First-principles data

crystal & space group & theory & bulk modulus [GPa] \\
\hline
Cs4RbTl3Ni8Cr12O48 & R3 & r²SCAN+U & 55 \\
AgCuHgZnBr6 & C2 & r²SCAN+rVV10 & 19 \\
Zn2Pt3O8 & C2/m & r2SCAN & 147 \\
KGeSb & R3m & r²SCAN+rVV10 & 31 \\
GaTi3Ge3TaO16 & Cmmm & r2SCAN & 239 \\
NiGeS & Pmn2_1 & r²SCAN+rVV10 & 129 \\
MgCo2(AsO4)2 & C2/m & r²SCAN+U & 147 \\
BaTaO3 & Pm-3m & r²SCAN+rVV10 & 201 \\
CsMo3O8 & P-3m1 & r²SCAN+U & 29 \\
CoCuAl3 & C2/m & r2SCAN & 133 \\
ordered Cs2SnBr1.5Cl4.5 & Cm & r2SCAN & 12 \\
CsRbHf6O13 & Cm & r2SCAN & 119 \\